Calculated properties

Q: What does DFT (PBEsol) give for the niobium vanadium gallium carbide Nb3VGa2C2 (P3m1)?
A: The density of states within about 0.2 eV of the Fermi level is 0.476 states/eV per atom, the shear modulus (Hill average) is 117.3 GPa, the Young's modulus (Hill average) is 291.8 GPa, the elastic constant C11 is 335.1 GPa, the elastic constant C12 is 95.94 GPa and the elastic constant C13 is 138.9 GPa.

Task: estimate the optB88-vdW result for the barium iridium oxide BaIrO3 (P63mc).
Answer: density of states within about 0.2 eV of the Fermi level 0.510 states/eV per atom

Q: What does DFT (r2SCAN) give for a (1 1 1) slab of ordered W0.5Mo0.5 (Fd-3m) (14.5 Å thick layer)?
A: The density of states within about 0.2 eV of the Fermi level is 0.457 states/eV per atom.

Q: What does hybrid DFT (HSE06) give for a (1 0 0) slab of RhGa3 intermetallic (P42/mnm) (12.9 Å thick layer)?
A: The density of states within about 0.2 eV of the Fermi level is 0.297 states/eV per atom.

Task: estimate the WC result for a (1 1 0) slab of Zr3Mn2Zn intermetallic (P4/mmm) (9.0 Å thick layer).
Answer: density of states within about 0.2 eV of the Fermi level 1.123 states/eV per atom, spin polarisation near the Fermi level -45.28 % and largest spin moment on one atom 2.235 μB

Q: What does HSE06+D3(BJ) give for a two-dimensional (2D) nanosheet of ScIBr (P21/m) (N = 4 layers) (remark: doubtful: the cells may differ in a second way, such as a distortion that only some of them made, so their differences needn't come from the stated change)?
A: The density of states within about 0.2 eV of the Fermi level is 0.489 states/eV per atom.

Q: What does DFT (PBEsol) give for ScNbCo2 intermetallic (P4/mmm)?
A: The density of states within about 0.2 eV of the Fermi level is 1.104 states/eV per atom, the mean Fermi velocity is 2.375 10⁵ m/s, the spin polarisation near the Fermi level is 7.83 %, the shear modulus (Hill average) is 39.48 GPa, the Young's modulus (Hill average) is 107.8 GPa and the elastic constant C11 is 158.9 GPa.

Task: estimate the DFT (PBEsol) result for Ta2Co3Au2 (R-3m).
Answer: density of states within about 0.2 eV of the Fermi level 0.792 states/eV per atom, shear modulus (Hill average) 58.82 GPa, Young's modulus (Hill average) 161.0 GPa, elastic constant C11 307.5 GPa, elastic constant C12 217.0 GPa and elastic constant C13 126.5 GPa